First-principles data

CsMnCl3 (Pm-3m)
functional: r²SCAN
magnetic moment: 0.00 μB per atom

HfFe2Sn3 (Cmmm)
functional: PET-OMat-S (machine-learned potential)
volume: 20.1 Å³ per atom

AlB2-type TiB2 (P6/mmm)
functional: PBEsol+DMFT
calculated band gap: 0.00 eV
measured: band gap 0 eV (a metal, no gap)

CuPbY (P63/mmc)
functional: HSE06
density of states within about 0.2 eV of the Fermi level: 0.205 states/eV per atom

Al5TaTi4 (P4/mmm)
functional: PBEsol+DMFT
largest lasting moment of a d shell in the paramagnet: 0.309 μB
largest instantaneous moment of a d shell: 1.664 μB
mass enhancement of the quasiparticles: 1.260

nickel tungstate (P2/c), uniaxial strain ∥ [010]: +4.5%
functional: HSE06
calculated band gap: 3.60 eV
measured: unstrained NiWO4 (wolframite, P2/c): band gap 2.97 eV

AsBr2La2 (P-3m1), constrained to the La2PBr2 lattice
functional: vdW-DF-C09
density of states within about 0.2 eV of the Fermi level: 0.328 states/eV per atom

Cs2F6LiRh (P-3m1), uniaxial strain ∥ [11-20]: -1%
functional: HSE06
calculated band gap: 4.80 eV

O8P2Zn3 (P-1), uniaxial strain ∥ [010]: -0.75%
functional: HSE06
lattice constant a: 4.964 Å
lattice constant b: 5.143 Å
lattice constant c: 6.578 Å
density: 4.325 g/cm³
mean distance to the nearest neighbour: 1.632 Å
shortest distance from P to its first shell of neighbours: 1.519 Å
measured: unstrained O8P2Zn3 (monoclinic): density 4 g/cm³ (288 K)

Ti2MoSi2 (P4/mbm)
functional: HSE06
calculated band gap: 0.00 eV

h-tungsten trioxide (P6/mmm), shear strain of +2.25% between the [1-100] and [0001] directions
functional: evGW0@PBEsol
calculated smallest direct gap: 2.352 eV
measured: unstrained WO3 (P21/c): smallest direct gap 3.5 eV (direct optical gap, photoelectrochemical)

Mg4Mo3N8W (Imm2)
functional: mBJ
calculated band gap: 0.86 eV

niobium arsenide (I41md), uniaxial strain ∥ [110]: -2.25%
functional: PBEsol
energy relative to the unstrained cell: 8.914 meV/atom
uniaxial stress, positive in tension: -7.847 GPa

LaHfNO2 (Pmma)
functional: PBEsol
volume: 13.8 Å³ per atom

Cs2TeCl2Br4 (I4/mmm)
functional: PET-OMat-S+D3(BJ) (machine-learned potential)
bulk modulus: 12 GPa

CoCu3Ni (Cm), shear strain of +1.8% between the [001] and [010] directions
functional: r²SCAN
density of states within about 0.4 eV of the Fermi level: 0.567 states/eV per atom
spin polarisation near the Fermi level: -49.18 %
largest spin moment on one atom: 1.966 μB